Rb₂Sn₂S₃ (space group I2₁3) was studied in r2SCAN+rVV10, where its ρ_calc equals 3.41 g/cm³, its decomposition energy (negative if stable) equals 60 meV atom⁻¹ and its atomization energy per atom equals 3.45 eV atom⁻¹.
Within r²SCAN, K₄TeO₅ (space group P1̄) is found to have a ρ_calc of 3.63 g/cm³, a decomposition energy (negative if stable) of 5 meV atom⁻¹ and an atomization energy per atom of 3.58 eV atom⁻¹.
Ca6Al4Sb7As (space group Pm) was studied in r²SCAN, where its ρ_calc equals 4.11 g/cm³, its decomposition energy (negative if stable) equals 3 meV atom⁻¹ and its atomization energy per atom equals 3.53 eV atom⁻¹.
Within r²SCAN, Na₃NdBi (space group P4/nmm) is found to have a ρ_calc of 3.65 g/cm³, a decomposition energy (negative if stable) of 46 meV atom⁻¹ and a DOS at the Fermi level of 0.40 per eV per atom.